The etch step (*Ge)(*Si)(*SiCl)GeCl + Cl2(g) → (*Ge)(*Si)GeCl2 + *SiCl2 (Cl2 breaking the Ge-Si dimer bond) on (2×1) Si0.5Ge0.5(100) with one chlorine atom chemisorbed on each atom of the surface dimers (Ge site, starting neighbours Cl 2.16 Å, Si 2.41 Å, Si 2.47 Å, Ge 2.44 Å, the 2.47 Å bond breaks, 1.22 nm² surface cell) was studied in r2SCAN+rVV10 (remark: one random arrangement of the alloy), where its length of the newly formed Ge–Cl bond in the product equals 2.23 Å and its length of the newly formed Si–Cl bond in the product equals 2.09 Å.